First-principles data

Crystal & System & Theory & Remark & Result \\
\hline
Si–O bond cleavage in Si(OH)F2-OSiH3 (a cluster model of SiO2) by H3PO4 in aqueous solution & 6 extra explicit H2O, [etchant] = 1 M, associative pathway & ωB97M-V/C-PCM//B3LYP-D4 & this method missed its lab check & Gibbs energy of activation at 25 °C taken as the largest increase from the reactants or any preceding minimum 71.6 kJ mol⁻¹; log10 of the reaction rate per bond in 1/s from the Eyring equation at 25 °C with 1 M etchant 0.3 \\
the aqueous cleavage of the Si-N bond of Si(CH3)(NH2)2-NHSiH3 (a cluster model of SiCN) by F⁻ with NH4⁺ & 3 further explicit waters, etchant at 1 mol/L, its parts already together, an alternative to the lowest path found, associative path & LC-ωPBE-D3(BJ)/SMD//B3LYP-D4 & this method missed its lab check; ωB97M-V's Si-N barriers are far below those from measured etch rates & Gibbs energy of activation at 25 °C taken as the largest increase from the reactants or any preceding minimum 78.0 kJ mol⁻¹ \\
Si–Ge bond scission in SiH2(OH)-GeH3, a molecular model of SiGe, via acidic hydrolysis with H3O⁺ in water & 3 additional explicit water molecules, 1 M etchant, direct pathway without adduct formation & ωB97M-V/SMD//B3LYP-D4 & this method missed its lab check; probably too high, as the hydronium must stay beside the bond; ωB97M-V's barriers for Ge and SiGe are far above those from measured etch rates & Gibbs energy of activation at 25 °C taken as the largest increase from the reactants or any preceding minimum 129.7 kJ mol⁻¹; log10 of the reaction rate per bond in 1/s from the Eyring equation at 25 °C with 1 M etchant -9.9; log10 of the bimolecular Eyring rate constant per bond (L mol⁻¹ s⁻¹, 25 °C, dilute limit) -9.9 \\
the aqueous cleavage of the Si-H bond of Si(OH)-H on an edge of a ten-atom cage cut from silicon and capped with H, as on a (100) face (a cluster model of silicon) by water (helped by NH3) & 3 further explicit waters, etchant at 1 mol/L, associative path & r²SCAN-D4/SMD//B3LYP-D4 & this method missed its lab check; rough, as its top isn't a saddle & Gibbs energy of activation at 25 °C taken as the largest increase from the reactants or any preceding minimum 68.7 kJ mol⁻¹; log10 of the reaction rate per bond in 1/s from the Eyring equation at 25 °C with 1 M etchant 0.8 \\